Calculated properties

Compound & System & Method & Remark & Result \\
\hline
Rh_6 on α-cristobalite SiO$_{2}$(101) with 4.9 F/nm² & lowest form found, unreacted with the surface & rev-vdW-DF2 & the same calculation in r2SCAN+rVV10 missed its lab check; rests on an intact structure that is metastable against reacting with the surface & ΔE of fission into supported clusters of size 4 and 2 4.55 eV; ΔE of fission into supported clusters of size 3 and 3 5.32 eV \\
a 6-atom W cluster on bare GaN(10-10) & lowest form found, unreacted with the surface & HSE06+D3(BJ)//r2SCAN+rVV10 & the same calculation in r2SCAN+rVV10 missed its lab check; a larger cell may hold a lower, longer shape; rests on an intact structure that is metastable against reacting with the surface; the flat form isn't level & ΔE of fission into supported clusters of size 4 and 2 3.20 eV \\
NiAl(110)-supported Ni_6 cluster (bare support) & lowest form found, unreacted with the surface & RPBE & the same calculation in r2SCAN+rVV10 missed its lab check; a larger cell may hold a lower, longer shape & ΔE of fission into supported clusters of size 4 and 2 0.91 eV \\
Ru_6 on single-layer WS$_{2}$ & lowest form found, unreacted with the surface & rev-vdW-DF2 & the same calculation in r2SCAN+rVV10 missed its lab check; rests on an intact structure that is metastable against reacting with the surface; its magnetic state differs between methods & ΔE of fission into supported clusters of size 4 and 2 3.08 eV \\
Rh_6 on clean β-Mo$_{2}$N(001) & lowest form found, unreacted with the surface & r2SCAN+rVV10 & this method missed its lab check; rests on an intact structure that is metastable against reacting with the surface; the program warned about an electronic state; the slab's magnetism may be an artefact; the flat form isn't level & ΔE of fission into supported clusters of size 4 and 2 0.64 eV; ΔE of fission into supported clusters of size 3 and 3 0.72 eV \\
RuO$_{2}$(110)-supported Co_6 cluster (bare support) & lowest form found, unreacted with the surface & r2SCAN+rVV10 & this method missed its lab check; rests on an intact structure that is metastable against reacting with the surface; the slab's magnetism may be an artefact & ΔE of fission into supported clusters of size 4 and 2 0.94 eV; ΔE of fission into supported clusters of size 3 and 3 1.28 eV \\
a 6-atom Ru cluster on Si(111), with one CH3 on each top Si atom & lowest form found, unreacted with the surface & rev-vdW-DF2 & the same calculation in r2SCAN+rVV10 missed its lab check; a much lower form may have been missed; rests on an intact structure that is metastable against reacting with the surface & ΔE of fission into supported clusters of size 4 and 2 6.08 eV \\
Al6/Pt(111) & lowest form found, unreacted with the surface & r2SCAN+rVV10 & this method missed its lab check; a larger cell may hold a lower, longer shape; rests on an intact structure that is metastable against reacting with the surface; the program warned about an electronic state & ΔE of fission into supported clusters of size 4 and 2 -0.40 eV \\
6-atom Cu cluster on bare bixbyite In2O3(111) & lowest form found, unreacted with the surface & r2SCAN+rVV10 & this method missed its lab check; rests on an intact structure that is metastable against reacting with the surface & ΔE of fission into supported clusters of size 4 and 2 0.97 eV \\
6-atom ruthenium cluster supported on monolayer SnS$_{2}$ in the 1T phase & lowest form found, unreacted with the surface & HSE06+D3(BJ)//r2SCAN+rVV10 & the same calculation in r2SCAN+rVV10 missed its lab check; a much lower form may have been missed; a larger cell may hold a lower, longer shape; rests on an intact structure that is metastable against reacting with the surface; the program warned about an electronic state & ΔE of fission into supported clusters of size 4 and 2 -0.10 eV \\
6-atom Cu cluster on Ru(0001), with a full layer of H in fcc hollows & lowest form found, unreacted with the surface & r2SCAN+rVV10 & this method missed its lab check; rests on an intact structure that is metastable against reacting with the surface & ΔE of fission into supported clusters of size 4 and 2 0.96 eV \\
a 6-atom Ru cluster on bare WC(0001), ending in W & lowest form found, unreacted with the surface & RPBE & the same calculation in r2SCAN+rVV10 missed its lab check; a larger cell may hold a lower, longer shape & ΔE of fission into supported clusters of size 4 and 2 1.32 eV \\
a 6-atom Pt cluster on bare cubic TaN(100), distorted & lowest form found, unreacted with the surface & PBEsol & the same calculation in r2SCAN+rVV10 missed its lab check; rests on an intact structure that is metastable against reacting with the surface; a soft, vacancy-free slab, unlike the real crystal & ΔE of fission into supported clusters of size 4 and 2 1.92 eV \\
Ta_6 on single-layer MoS$_{2}$ & lowest form found, unreacted with the surface & HSE06+D3(BJ)//r2SCAN+rVV10 & the same calculation in r2SCAN+rVV10 missed its lab check; a much lower form may have been missed; rests on an intact structure that is metastable against reacting with the surface; the program warned about an electronic state & ΔE of fission into supported clusters of size 4 and 2 5.01 eV \\
6-atom Ir cluster on β-Si$_{3}$N$_{4}$(10$\bar{1}$0) with 4.5 NH$_{2}$ and 4.5 NH per nm² & lowest form found, unreacted with the surface & PBEsol & the same calculation in r2SCAN+rVV10 missed its lab check; may include a change of the surface itself; an atom lies within the surface; rests on an intact structure that is metastable against reacting with the surface & ΔE of fission into supported clusters of size 4 and 2 3.91 eV; ΔE of fission into supported clusters of size 3 and 3 4.36 eV \\
Au6/Mo(110) & lowest form found, unreacted with the surface & PBEsol & the same calculation in r2SCAN+rVV10 missed its lab check; a larger cell may hold a lower, longer shape & ΔE of fission into supported clusters of size 4 and 2 0.32 eV \\
Ir_6 on single-layer WSe$_{2}$ & lowest form found, unreacted with the surface & HSE06+D3(BJ)//r2SCAN+rVV10 & the same calculation in r2SCAN+rVV10 missed its lab check; rests on an intact structure that is metastable against reacting with the surface & ΔE of fission into supported clusters of size 4 and 2 4.05 eV \\
Sb6/W(110) & lowest form found, unreacted with the surface & RPBE & the same calculation in r2SCAN+rVV10 missed its lab check; a larger cell may hold a lower, longer shape & ΔE of fission into supported clusters of size 4 and 2 -0.04 eV \\